Simulation summary

Task: estimate the r2SCAN result for the As_Si point defect near the interface of SiO<sub>2</sub> on Si<sub>3</sub>N<sub>4</sub> (1.1 Å into the amorphous SiO2 from interface 2, at a site bonded to 1 N + 3 O) (remark: one site in one model; the same calculation in HSE06 missed its lab check).
Answer: E<sub>t</sub> − E<sub>v</sub> (+1/0), a-Si<sub>3</sub>N<sub>4</sub> 0.11 eV and E<sub>t</sub> − E<sub>v</sub> (0/-1), a-Si<sub>3</sub>N<sub>4</sub> 0.52 eV